{"formula": "SrCaP2", "sg": "P-62m", "xc": "a fit to the RPA's screening (on r2SCAN's bands)", "inverse range of the screening [Å⁻¹]": 1.21}
{"formula": "Ge2SeS2", "sg": "Cc, No. 9", "xc": "a fit to the RPA's screening (on r2SCAN's bands)", "inverse range of the screening [Å⁻¹]": 1.14}
{"formula": "In2TeS4", "sg": "I4/m", "xc": "a fit to the RPA's screening (on r2SCAN's bands)", "inverse range of the screening [Å⁻¹]": 1.22}
{"formula": "Mg2CaP2", "sg": "P-3m1, No. 164", "xc": "a fit to the RPA's screening (on r2SCAN's bands)", "inverse range of the screening [Å⁻¹]": 1.20}
{"formula": "ZnLuRbSe3", "sg": "Cmcm, No. 63", "xc": "a fit to the RPA's screening (on r2SCAN's bands)", "inverse range of the screening [Å⁻¹]": 1.22}
{"formula": "Cu2PbO2", "sg": "C2/c, No. 15", "xc": "a fit to the RPA's screening (on r2SCAN's bands)", "inverse range of the screening [Å⁻¹]": 1.32}
{"formula": "Hf7Ba2O16", "sg": "R-3, No. 148", "xc": "a fit to the RPA's screening (on r2SCAN's bands)", "inverse range of the screening [Å⁻¹]": 1.45}
{"formula": "MoIn2O6", "sg": "P42/mnm, No. 136", "xc": "a fit to the RPA's screening (on r2SCAN's bands)", "inverse range of the screening [Å⁻¹]": 1.37}
{"formula": "rutile GeO2", "sg": "P42/mnm", "xc": "a fit to the RPA's screening (on r2SCAN's bands)", "inverse range of the screening [Å⁻¹]": 1.52}
{"formula": "ZnLi4TeO6", "sg": "C2, No. 5", "xc": "a fit to the RPA's screening (on r2SCAN's bands)", "inverse range of the screening [Å⁻¹]": 1.45}
{"formula": "alpha-zinc dichloride", "xc": "a fit to the RPA's screening (on r2SCAN's bands)", "inverse range of the screening [Å⁻¹]": 1.26}
{"formula": "wolframite-type indium tantalate", "xc": "a fit to the RPA's screening (on r2SCAN's bands)", "inverse range of the screening [Å⁻¹]": 1.43}
{"formula": "Pb2B2O5", "sg": "P21/c, No. 14", "xc": "a fit to the RPA's screening (on r2SCAN's bands)", "inverse range of the screening [Å⁻¹]": 1.31}
{"formula": "orthorhombic lanthanum gallate", "sg": "Pnma, No. 62", "xc": "a fit to the RPA's screening (on r2SCAN's bands)", "inverse range of the screening [Å⁻¹]": 1.48}
{"formula": "Ga2Cu2Te3Se", "sg": "C2, No. 5", "xc": "a fit to the RPA's screening (on r2SCAN's bands)", "inverse range of the screening [Å⁻¹]": 1.19}
{"formula": "Y2O4", "sg": "C2/m, No. 12", "xc": "a fit to the RPA's screening (on r2SCAN's bands)", "inverse range of the screening [Å⁻¹]": 1.46}